AlN, Hf–O complex (Hf_Al–O_N), charge -1, Cs symmetry, atom: the defect's O, with 3 Al and 1 Hf as neighbours / PBEsol at r2SCAN's lattice / single-atom (Einstein) wavenumber (stiffest axis, with all other atoms held) 683 cm-1
amorphous ternary oxide containing indium and zinc in a mole ratio of 1 to 2, In atom (bonded to 5 O; 2.75 Å from the defect) at interstitial H (charge +1; as a hydroxyl; nearest metals Zn at 2.3 Å, Zn at 2.5 Å, In at 2.7 Å, In at 2.7 Å and In at 2.7 Å) / r²SCAN (remark: not checked against measurements; a learned potential made the glass; without the cell's charged background, about 0.2 eV higher per unit of positive charge; with the core hole its sign may differ) / initial-state In 1s binding-energy shift (relative to its element's mean in the defect-free film) 0.41 eV / initial-state In 1s binding-energy shift (relative to the same atom without the defect) 0.15 eV